Computed values

Ta–O bond cleavage in TaO(OH)2-OTaO(OH)2 (a cluster model of Ta2O5) by HCl in aqueous solution, pathway with the new ligand coordinating to the metal first, 3 additional explicit waters, preformed etchant complex at 1 mol/L by ωB97M-V/C-PCM//B3LYP-D4 (remark: this method missed its lab check; the change with temperature is unreliable; rough, as its top isn't a saddle; the metal has fewer neighbors than in many solids, so may react far more easily than its film; the metal may hold too few waters; ωB97M-V's barriers on metals are below measured ones; forms with a further bridge, which can be much lower, were left out) -> log10 of the per-bond transition state theory rate in s⁻¹ at 80 °C with 1 M preformed etchant complex 6.4
aqueous cleavage of the Ti-N bond of Ti(NH2)3-NHTi(NH2)3 (a cluster model of a nitrogen-rich nitride of Ti) by H3PO4, pathway with the entering group first bound to the metal, at 1 M etchant with 3 more explicit waters by ωB97M-V/C-PCM//B3LYP-D4 (remark: this method missed its lab check; the change with temperature is unreliable; rough, as its top isn't a saddle; the metal has fewer neighbors than in many solids, so may react far more easily than its film; the metal may hold too few waters; ωB97M-V's barriers on metals are below measured ones; forms with a further bridge, which can be much lower, were left out) -> log10 of the Eyring rate constant per bond (s⁻¹) at 80 °C and 1 M etchant 4.2, log10 of the Eyring rate constant per bond (s⁻¹) at 160 °C and 1 M etchant 5.8
HF2⁻-mediated Si–O bond scission in the SiO2 model cluster Si(OSiH3)2(OCH3)-OSiH3 in water, 1 M etchant, 3 more waters treated explicitly, associative channel by ωB97M-V/C-PCM//B3LYP-D4 (remark: this method missed its lab check; the change with temperature is unreliable) -> log10 of the Eyring rate constant per bond (s⁻¹) at 80 °C and 1 M etchant 1.8
hydrolytic scission of the Si–Si bond of the silicon model cluster Si(SiH3)F2-SiH3 in water with assistance from ethylenediamine (EDA), 1 M etchant, 3 more waters treated explicitly, associative channel by LC-ωPBE-D3(BJ)/SMD//B3LYP-D4 (remark: this method missed its lab check; the change with temperature is unreliable) -> log10 of the Eyring rate constant per bond (s⁻¹) at 80 °C and 1 M etchant 5.6
oxidative reaction between the HO2⁻ ion and the Ge–H bond of Ge(SiH3)3–H (model cluster for SiGe) in aqueous medium, 3 additional explicit water molecules, 1 M etchant, single-step oxidation by PBE0-D3(BJ)/SMD//B3LYP-D4 (remark: this method missed its lab check; the change with temperature is unreliable; ωB97M-V's barriers for Ge and SiGe are far above those from measured etch rates) -> log10 of the Eyring rate constant per bond (s⁻¹) at 80 °C and 1 M etchant -3.4
reaction of H3O⁺(aq) with the Ta2O5 model cluster TaO(OH)2-OTaO(OH)2 that hydrolyzes the Ta–O bond, no further explicit waters, etchant at 1 mol/L, hydrolysis by r²SCAN-D4/SMD//B3LYP-D4 (remark: this method missed its lab check; the change with temperature is unreliable; the metal has fewer neighbors than in many solids, so may react far more easily than its film; the metal may hold too few waters; with so few waters the separated reactants lie too high, so the etchant seems too reactive; ωB97M-V's barriers on metals are below measured ones; forms with a further bridge, which can be much lower, were left out) -> log10 of the Eyring rate constant per bond (s⁻¹) at 80 °C and 1 M etchant 4.3, log10 of the Eyring rate constant per bond (s⁻¹) at 160 °C and 1 M etchant 5.9
aqueous cleavage of the Si-O bond of Si(OH)3-OAs(OH)2 (a cluster model of arsenic-doped oxide) by water (helped by H3PO4), 1 M etchant, 3 more waters treated explicitly, associative channel by ωB97M-V/C-PCM//B3LYP-D4 (remark: this method missed its lab check; the change with temperature is unreliable) -> log10 of the Eyring rate constant per bond (s⁻¹) at 80 °C and 1 M etchant -1.1, log10 of the Eyring rate constant per bond (s⁻¹) at 160 °C and 1 M etchant -0.5
HF-induced Si–O bond scission in Si(CH3)3–OSiH3 (low-k OSG cluster model) in water, 1 M etchant, 3 more waters treated explicitly, associative channel by ωB97M-V/C-PCM//B3LYP-D4 (remark: this method missed its lab check; the change with temperature is unreliable) -> log10 of the Eyring rate constant per bond (s⁻¹) at 80 °C and 1 M etchant -6.7